S_Te (next to 1 Ag and 3 Mn) in trigonal NaAgMnTe₂ (P3m1) (substituted fraction x = 1/12) was studied in PBEsol (remark: not the ground state), where its net spin magnetic moment per cell equals 30 Bohr magnetons and its highest spin moment of any atom equals 4.302 Bohr magnetons.

Sb_Al in cubic aluminum nitride (F-43m) (substituted fraction x = 1/27) was studied in r²SCAN+rVV10, where its net spin magnetic moment per cell equals 0.000 Bohr magnetons and its highest spin moment of any atom equals 0.000 Bohr magnetons.

Within MGGAC, B substituting for C in MgCN2 (I-42d) (1 in 8) is found to have a net spin magnetic moment per cell of 1.008 Bohr magnetons and a highest spin moment of any atom of 0.372 Bohr magnetons.

Rb substituting for Ba (8-fold site) in Ba4IrO6 (R-3c) (1 in 16) was studied in r²SCAN+rVV10, where its net spin magnetic moment per cell equals 5 Bohr magnetons and its highest spin moment of any atom equals 0.697 Bohr magnetons.

Within HSE06, Cl_S (site 2 of 3) in trigonal TiMn₂S₆ (P-3m1) (substituted fraction x = 1/24) is found to have a net spin magnetic moment per cell of 25 Bohr magnetons and a highest spin moment of any atom of 3.734 Bohr magnetons.

Within r²SCAN+D4, Sb substituting for Te (site 2 of 3) in Cd6SSe2Te3 (Cm) (16.7% Sb) (remark: doubtful) is found to have a net spin magnetic moment per cell of 0.333 Bohr magnetons and a highest spin moment of any atom of 0.097 Bohr magnetons.

Within HSE06, S_N in monoclinic FeCo₂PdN (P2/m) (substituted fraction x = 1/6) is found to have a net spin magnetic moment per cell of 41.59 Bohr magnetons and a highest spin moment of any atom of 3.205 Bohr magnetons.

Within r²SCAN+rVV10, Bi_Mn in monoclinic H₂MnSeO₅ (C2/c) (substituted fraction x = 1/4) (remark: not the ground state) is found to have a net spin magnetic moment per cell of 16 Bohr magnetons and a highest spin moment of any atom of 4.367 Bohr magnetons.

Neutral V_Zn (site 3 of 3) in monoclinic Mg₂CdZn₃O₆ (Pm) (simulation box of 24 atoms) was studied in r2SCAN, where its net spin magnetic moment per cell equals 2 Bohr magnetons and its highest spin moment of any atom equals 0.401 Bohr magnetons.

Fe substituting for Ru (7-fold site) in Ru3Co4Ge2Si2 (P3m1) (1 in 9) was studied in r2SCAN (remark: doubtful), where its net spin magnetic moment per cell equals 17.11 Bohr magnetons.

Within PBE0, Te substituting for Br (1-fold site) in MgInBr3 (Pnma) (8.33% Te) (remark: doubtful) is found to have a net spin magnetic moment per cell of 0.333 Bohr magnetons and a highest spin moment of any atom of 0.219 Bohr magnetons.

Within r²SCAN+D3(BJ), Al_Sn (site 2 of 2) in trigonal TiSn₄S₁₀ (P-3m1) (substituted fraction x = 1/16) is found to have a net spin magnetic moment per cell of 0.999 Bohr magnetons and a highest spin moment of any atom of 0.092 Bohr magnetons.

P_S in monoclinic UPd₂S₄ (C2/c) (substituted fraction x = 1/16) was studied in PBEsol, where its net spin magnetic moment per cell equals 6.999 Bohr magnetons and its highest spin moment of any atom equals 1.776 Bohr magnetons.

Rh_Mg in zinc-blende magnesium selenide (F-43m) (substituted fraction x = 1/27) was studied in PBEsol, where its net spin magnetic moment per cell equals 3 Bohr magnetons and its highest spin moment of any atom equals 1.512 Bohr magnetons.

Neutral V_Ba (9-fold site) in tetragonal Ba₃InSe₄Cl (I4/mcm) (simulation box of 36 atoms) was studied in DD-PBE0 (remark: doubtful), where its net spin magnetic moment per cell equals 2 Bohr magnetons.

Se_S (next to 3 Cd and 1 Mn) in tetragonal Cd₄MnS₅ (I-4) (substituted fraction x = 1/15) was studied in PBEsol, where its net spin magnetic moment per cell equals 15 Bohr magnetons and its highest spin moment of any atom equals 4.126 Bohr magnetons.

As_Se in triclinic Pb₄S₃Se (P-1) (substituted fraction x = 1/4) was studied in PBEsol (remark: doubtful), where its net spin magnetic moment per cell equals 0.123 Bohr magnetons and its highest spin moment of any atom equals 0.026 Bohr magnetons.

Neutral V_S in trigonal Zr₃SSe₅ (P3m1) (simulation box of 36 atoms) was studied in rVV10 (remark: doubtful: the moment doesn't fit the electron count, so bands are partly filled on this k-mesh), where its net spin magnetic moment per cell equals 1.081 Bohr magnetons and its highest spin moment of any atom equals 0.117 Bohr magnetons.

Within HSE06, Ni_Pd in rhombohedral Pt₅Pd₃ (R-3m) (substituted fraction x = 1/12) (remark: doubtful) is found to have a net spin magnetic moment per cell of 17.23 Bohr magnetons.

Neutral V_H in triclinic HSbS₂ (P-1) (simulation box of 32 atoms) was studied in LDA (remark: doubtful: the moment doesn't fit the electron count, so bands are partly filled on this k-mesh), where its net spin magnetic moment per cell equals 0.874 Bohr magnetons and its highest spin moment of any atom equals 0.120 Bohr magnetons.

Ti_V in cubic AlVO₄ (aluminum vanadate) (F-43m) (with 12.5% titanium) was studied in PBEsol, where its net spin magnetic moment per cell equals 1 Bohr magnetons and its highest spin moment of any atom equals 0.150 Bohr magnetons.

Within r2SCAN, Ba_Y in orthorhombic YVO₃ (Pnma) (with 12.5% barium) is found to have a net spin magnetic moment per cell of 15 Bohr magnetons and a highest spin moment of any atom of 1.559 Bohr magnetons.

Ge_Al in tetragonal ZnInAlTe₄ (I-4) (substituted fraction x = 1/5) was studied in LDA, where its net spin magnetic moment per cell equals 0.952 Bohr magnetons and its highest spin moment of any atom equals 0.177 Bohr magnetons.

Within rMS-RPBEl, O substituting for F (site 3 of 3) in VB2F8 (C2/m) (6.25% O) is found to have a net spin magnetic moment per cell of 5 Bohr magnetons and a highest spin moment of any atom of 2.734 Bohr magnetons.

Within r2SCAN, O_Cl (2-fold site) in tetragonal KMnCl₃ (potassium manganese chloride) (I4/mcm) (substituted fraction x = 1/24) is found to have a net spin magnetic moment per cell of 1 Bohr magnetons and a highest spin moment of any atom of 4.502 Bohr magnetons.

Within HSE06, neutral V_P (site 4 of 5) in monoclinic In₃Al₃P₅Sb (Cm) (simulation box of 36 atoms) (remark: doubtful) is found to have a net spin magnetic moment per cell of 0.250 Bohr magnetons and a highest spin moment of any atom of 0.028 Bohr magnetons.

Within PBEsol, Fe_Zn (site 5 of 5) in triclinic CdZn₅S₂Se₄ (P1) (substituted fraction x = 1/10) is found to have a net spin magnetic moment per cell of 4 Bohr magnetons and a highest spin moment of any atom of 3.240 Bohr magnetons.

Bi_Mg in tetragonal Mg₂CuAlSe₄ (I-42m) (substituted fraction x = 1/8) was studied in r2SCAN, where its net spin magnetic moment per cell equals 1 Bohr magnetons and its highest spin moment of any atom equals 0.307 Bohr magnetons.

Within PBEsol, Ti_Mg (site 1 of 3) in wadsleyite (magnesium orthosilicate) (Imma) (substituted fraction x = 1/8) is found to have a net spin magnetic moment per cell of 1.99 Bohr magnetons and a highest spin moment of any atom of 1.286 Bohr magnetons.

Within r²SCAN+D3(BJ), Sb substituting for Te in MgCd3Te4 (P-43m) (1 in 16) (remark: doubtful) is found to have a net spin magnetic moment per cell of 1 Bohr magnetons and a highest spin moment of any atom of 0.187 Bohr magnetons.

Neutral Kᵢ in trigonal KBaVF₆ (P3m1) (simulation box of 27 atoms) was studied in r2SCAN, where its net spin magnetic moment per cell equals 7 Bohr magnetons and its highest spin moment of any atom equals 2.061 Bohr magnetons.

Ga_Zn (site 5 of 7) in trigonal CdZn₇Te₈ (P3m1) (substituted fraction x = 1/21) was studied in r²SCAN+D3(BJ) (remark: doubtful), where its net spin magnetic moment per cell equals 0.249 Bohr magnetons and its highest spin moment of any atom equals 0.062 Bohr magnetons.